{"formula": "lanthanum lutetium oxide (LaLuO3)", "sg": "R-3, no. 148", "experiment": "LaLuO3 (perovskite, Pnma): optical gap 5.6 eV", "xc": "HSE06", "calculated energy gap [eV]": 5.45}
{"formula": "Zr4AlAs", "sg": "P4/mcc, no. 124", "xc": "r2SCAN+SOC", "density of states within about 0.4 eV of the Fermi energy [states/eV per atom]": 0.613}
{"formula": "Mg5PdAg4", "sg": "P4/mmm, no. 123", "xc": "PBEsol", "density of states within about 0.2 eV of the Fermi energy [states/eV per atom]": 0.311}
{"formula": "Cr2Pd2C", "case": "(10-11) film, about 7 Å thick (on the ordered crystal's own axes), with Fe for the outermost Cr", "xc": "HSEsol", "remark": "doubtful", "electron work function [eV]": 4.74}